First-principles data

We ran optB86b-vdW on tetragonal YCu4P2 [P4_2/mnm] and found that its electronic density of states near the Fermi level (within about 0.4 eV) is 0.281 states/eV per atom.

When Mg at the Al position (Mg_Al) (3-fold site) in hexagonal BaSr4InAl5 [P-6m2] (on 1 of 20 sublattice sites) is calculated with r²SCAN+D3(BJ)-ATM+SOC, the electronic density of states near the Fermi level (within about 0.4 eV) is 0.539 states/eV per atom.

When trigonal Zr2C [P-3m1] is calculated with r²SCAN, the electronic density of states near the Fermi level (within about 0.4 eV) is 0.734 states/eV per atom.

When Pd at the Pt position (Pd_Pt) (next to 12 Pt) in cubic Pt7Sn [Fm-3m] (on 1 of 28 sublattice sites) is calculated with HSE12, the electronic density of states near the Fermi level (within about 0.4 eV) is 0.689 states/eV per atom.

When Ag substituting for Pd in PdTe2 [P-3m1] (1 in 9) is calculated with MGGAC, the electronic density of states near the Fermi level (within about 0.4 eV) is 0.453 states/eV per atom.

We ran r²SCAN on ScCuGa [Pnma] and found that its electronic density of states near the Fermi level (within about 0.4 eV) is 0.500 states/eV per atom.

When monoclinic HfZr2N3 [P2_1/m] is calculated with HSE06, the electronic density of states near the Fermi level (within about 0.4 eV) is 0.267 states/eV per atom.

When trigonal ZrMoS2Te2 [P3m1] is calculated with LDA, the electronic density of states near the Fermi level (within about 0.4 eV) is 0.455 states/eV per atom.

When monoclinic Hf4Mo3 [C2/m] is calculated with HISS, the electronic density of states near the Fermi level (within about 0.4 eV) is 0.768 states/eV per atom.

When neutral interstitial B (B_i) in trigonal CaPt3B [P-31m] (calculated in a cell of 30 atoms) is calculated with PBEsol, the electronic density of states near the Fermi level (within about 0.4 eV) is 0.325 states/eV per atom.

When Cd at the Mg position (Cd_Mg) (next to 9 Mg and 3 Zr) in rhombohedral Mg3Zr2 [R-3m] (doped with 16.7% cadmium) is calculated with PBEsol, the electronic density of states near the Fermi level (within about 0.4 eV) is 0.766 states/eV per atom.

When P substituting for C (site 4 of 4) in Ta5V2C7 [R-3m] (4.76% P) is calculated with HSEsol, the electronic density of states near the Fermi level (within about 0.4 eV) is 0.280 states/eV per atom.

When Zr8N3O2 [C2/m] is calculated with rVV10, the electronic density of states near the Fermi level (within about 0.4 eV) is 0.528 states/eV per atom.

We ran mTASK on a neutral Sn antisite on the Si site (Sn_Si) in hexagonal Y3Rh9Sn3Si2 [P-62m] (calculated in a cell of 34 atoms) and found that its electronic density of states near the Fermi level (within about 0.4 eV) is 0.247 states/eV per atom.

We ran OFR2 on Sn substituting for In in Ca2Zn2In [P4/mbm] (1 in 6) and found that its electronic density of states near the Fermi level (within about 0.4 eV) is 0.580 states/eV per atom.

When a neutral B interstitial in Y2Ir4GeSi3 [P-4m2] (30-atom cell) is calculated with optB88-vdW, the electronic density of states near the Fermi level (within about 0.4 eV) is 0.400 states/eV per atom.

When Ag at the Mg position (Ag_Mg) in rhombohedral MgRh2Bi4 [R-3m] (on 1 of 4 sublattice sites) is calculated with r²SCAN, the electronic density of states near the Fermi level (within about 0.4 eV) is 0.528 states/eV per atom.

We ran HSE06 on Cd at the Zn position (Cd_Zn) in trigonal Zr3IrRhAuZn3 [P3] (on 1 of 9 sublattice sites) and found that its electronic density of states near the Fermi level (within about 0.4 eV) is 0.490 states/eV per atom.

When Pd at the Pt position (Pd_Pt) (site 3 of 5) in orthorhombic CoPt5 [Amm2] (on 1 of 30 sublattice sites) is calculated with PBEsol, the electronic density of states near the Fermi level (within about 0.4 eV) is 1.385 states/eV per atom, the spin polarisation near the Fermi level is -32.71 %, the total spin magnetic moment of the cell is 22.48 μB and the maximum atom-resolved spin moment is 2.141 μB.

We ran HSE06 on tetragonal Rh2ZnIn5 [P4_2/m] and found that its electronic density of states near the Fermi level (within about 0.4 eV) is 0.270 states/eV per atom.

We ran LDA+SOC on tetragonal Ta2Mo3 [P4/mmm] and found that its electronic density of states near the Fermi level (within about 0.4 eV) is 0.618 states/eV per atom.

When hexagonal Ti3Mn3SiAs2 [P-62m] is calculated with r²SCAN (remark: doubtful), the electronic density of states near the Fermi level (within about 0.4 eV) is 0.646 states/eV per atom, the spin polarisation near the Fermi level is -18.87 % and the maximum atom-resolved spin moment is 3.270 μB.

We ran PBEsol on tetragonal RhCu3Pd2 [P4/mmm] (remark: doubtful) and found that its electronic density of states near the Fermi level (within about 0.4 eV) is 1.089 states/eV per atom and its spin polarisation near the Fermi level is -6.26 %.

When a neutral Si vacancy (V_Si) in tetragonal Mo2Si [I4/mcm] (calculated in a cell of 24 atoms) is calculated with HSE06, the electronic density of states near the Fermi level (within about 0.4 eV) is 0.550 states/eV per atom.